Calculations on amorphous Ta51Hf49 oxide with r2SCAN+rVV10 (remark: a learned potential made the glass) yield a ρ of 8.535 g/cc, a tensile modulus of 115.738 GPa, a mean cation coordination number of 6.106, an average bond length of 2.043 Å and a ΔEf of -3.340 eV/atom. With r2SCAN+rVV10, we obtain for melt-quenched amorphous AsSeS (atomic ratio As:Se:S = 39:55:6) (remark: a learned potential made the glass) a ρ of 4.30 g/cc. Calculations on melt-quenched amorphous Ga20.4In15.3Sn3.5O60.7 with r2SCAN+rVV10 (remark: a learned potential made the glass) yield a ρ of 6.020 g/cc, a tensile modulus of 114.665 GPa, a mean cation coordination number of 5.093, an average bond length of 2.020 Å and a ΔEf of -1.890 eV/atom. Calculations on melt-quenched amorphous GeSiSbS (atomic ratio Ge:Si:Sb:S = 50:11:9:30) with r2SCAN+rVV10 (remark: a learned potential made the glass) yield a ρ of 4.05 g/cc. With r2SCAN+rVV10, we obtain for melt-quenched amorphous Ta22.6Ga3.9Nb3.3O70.3 (remark: a learned potential made the glass) a ρ of 6.881 g/cc, a tensile modulus of 85.128 GPa, a mean cation coordination number of 5.506, an average bond length of 1.949 Å and a ΔEf of -2.897 eV/atom. With r2SCAN+rVV10, we obtain for amorphous Bi22Ta17Te61 oxide (remark: a learned potential made the glass) a ρ of 6.619 g/cc, a tensile modulus of 54.069 GPa, a mean cation coordination number of 4.711, an average bond length of 2.066 Å and a ΔEf of -1.554 eV/atom. Calculations on amorphous Hf78Sc14Ta8 oxide with r2SCAN+rVV10 (remark: a learned potential made the glass) yield a ρ of 8.801 g/cc, a tensile modulus of 153.673 GPa, a mean cation coordination number of 6.374, an average bond length of 2.101 Å and a ΔEf of -3.687 eV/atom. With r2SCAN+rVV10, we obtain for melt-quenched amorphous Sn20Zn9.1Ga8.7O62.2 (remark: a learned potential made the glass) a ρ of 6.180 g/cc, a tensile modulus of 122.547 GPa, a mean cation coordination number of 5.199, an average bond length of 2.020 Å and a ΔEf of -1.775 eV/atom. Calculations on melt-quenched amorphous Ti12.1Zr10.5Nb9.2O68.2 with r2SCAN+rVV10 (remark: a learned potential made the glass) yield a ρ of 4.69 g/cc. With r2SCAN+rVV10, we obtain for melt-quenched amorphous Hf26.7Ti6.7O66.7 (remark: a learned potential made the glass) a ρ of 8.43 g/cc. Calculations on amorphous Si56La35Sr9 oxide with r2SCAN+rVV10 (remark: a learned potential made the glass) yield a ρ of 4.27 g/cc. Calculations on melt-quenched amorphous In36.2Si3.1O60.6 with r2SCAN+rVV10 (remark: a learned potential made the glass) yield a ρ of 6.53 g/cc. Calculations on a-NiFeCoP (atomic ratio Ni:Fe:Co:P = 59:17:6:18) with r2SCAN meta-GGA (remark: a learned potential made the glass) yield a ρ of 7.99 g/cc. With r2SCAN+rVV10, we obtain for amorphous Ti31Zr28Hf26La15 oxide (remark: a learned potential made the glass) a ρ of 6.154 g/cc, a tensile modulus of 112.954 GPa, a mean cation coordination number of 6.301, an average bond length of 2.134 Å and a ΔEf of -3.597 eV/atom. With r2SCAN+rVV10, we obtain for melt-quenched amorphous Zr22.6Ta9.2O68.2 (remark: a learned potential made the glass) a ρ of 6.240 g/cc, a tensile modulus of 117.323 GPa, a mean cation coordination number of 6.281, an average bond length of 2.091 Å and a ΔEf of -3.445 eV/atom. Calculations on a-WMo (atomic ratio W:Mo = 55:45) with r2SCAN meta-GGA (remark: a learned potential made the glass) yield a ρ of 14.688 g/cc, an average coordination number Z of 13.005, an average bond length of 2.891 Å and a ΔEf of 0.375 eV/atom. Calculations on melt-quenched amorphous Sr15.8Si13Al11.8O59.4 with a learned potential yield a ρ of 3.409 g/cc, an atom density of 68.013 atoms/nm³ and a mean cation coordination number of 5.161. With r2SCAN+rVV10, we obtain for melt-quenched amorphous Sn26.1Ga5.6In3.1O65.2 (remark: a learned potential made the glass) a ρ of 6.23 g/cc. Calculations on amorphous Y56Si44 oxynitride with 5% N with r2SCAN+rVV10 (remark: a learned potential made the glass) yield a ρ of 4.101 g/cc, a tensile modulus of 101.009 GPa, a mean cation coordination number of 5.397, an average bond length of 2.098 Å and a ΔEf of -3.380 eV/atom. With r2SCAN meta-GGA, we obtain for a-FeMoB (atomic ratio Fe:Mo:B = 74:10:16) (remark: a learned potential made the glass) a ρ of 7.76 g/cc. With r2SCAN+rVV10, we obtain for melt-quenched amorphous AsSbS (atomic ratio As:Sb:S = 29:33:38) (remark: a learned potential made the glass) a ρ of 4.44 g/cc. Calculations on amorphous Zr50Pt35P15 with r2SCAN meta-GGA (remark: a learned potential made the glass) yield a ρ of 10.372 g/cc, an average coordination number Z of 11.485, an average bond length of 2.975 Å and a ΔEf of -1.047 eV/atom. Calculations on amorphous As31Ge16Se53 with r2SCAN+rVV10 (remark: a learned potential made the glass) yield a ρ of 4.33 g/cc. With r2SCAN+rVV10, we obtain for melt-quenched amorphous Si–Y–O–N (26 at.% Si, 10.1 at.% Y, 57.5 at.% O and 6.4 at.% N) (remark: a learned potential made the glass) a ρ of 3.340 g/cc, a tensile modulus of 91.609 GPa, a mean cation coordination number of 4.698, an average bond length of 1.913 Å and a ΔEf of -2.996 eV/atom. Calculations on a-FeWSiB (atomic ratio Fe:W:Si:B = 58:11:18:13) with r2SCAN meta-GGA (remark: a learned potential made the glass) yield a ρ of 8.525 g/cc, an average coordination number Z of 11.848, an average bond length of 2.528 Å and a ΔEf of 0.020 eV/atom. Calculations on amorphous Sb24S76 with r2SCAN+rVV10 (remark: a learned potential made the glass) yield a ρ of 3.31 g/cc. Calculations on melt-quenched amorphous PTe (atomic ratio P:Te = 11:89) with r2SCAN+rVV10 (remark: a learned potential made the glass) yield a ρ of 5.511 g/cc, a tensile modulus of 19.141 GPa, an average coordination number Z of 2.316, an average bond length of 2.763 Å and a ΔEf of 0.144 eV/atom. With r2SCAN+rVV10, we obtain for amorphous Sn51Zn35In14 oxide (remark: a learned potential made the glass) a ρ of 6.38 g/cc. Calculations on melt-quenched amorphous Sn14.1In11.6Ge9.5O64.7 with r2SCAN+rVV10 (remark: a learned potential made the glass) yield a ρ of 6.263 g/cc, a tensile modulus of 113.196 GPa, a mean cation coordination number of 5.526, an average bond length of 2.040 Å and a ΔEf of -1.763 eV/atom. Calculations on melt-quenched amorphous Sn18.5In17.8O63.7 with r2SCAN+rVV10 (remark: a learned potential made the glass) yield a ρ of 6.697 g/cc, a tensile modulus of 114.508 GPa, a mean cation coordination number of 5.745, an average bond length of 2.106 Å and a ΔEf of -1.775 eV/atom. Calculations on amorphous Si55B40Al5 oxide with r2SCAN+rVV10 (remark: a learned potential made the glass) yield a ρ of 2.106 g/cc, a tensile modulus of 49.068 GPa, a mean cation coordination number of 3.596, an average bond length of 1.541 Å and a ΔEf of -2.795 eV/atom. Calculations on a-FeCrB (atomic ratio Fe:Cr:B = 61:5:34) with r2SCAN meta-GGA (remark: a learned potential made the glass) yield a ρ of 6.986 g/cc, an average coordination number Z of 11.825, an average bond length of 2.388 Å and a ΔEf of -0.015 eV/atom.